Computed values

compound	space group	functional	remark	alloy formation enthalpy from the R3m parent compounds CsKBrI and CsKClI [meV/atom]
Cs3K3BrCl2I3	Cm, no. 8	DFT-HSE06	doubtful: it includes the strain energy of another functional's geometry	0.978
Cs3K3Br2ClI3	Cm, no. 8	HISS	doubtful: it includes the strain energy of another functional's geometry	1.006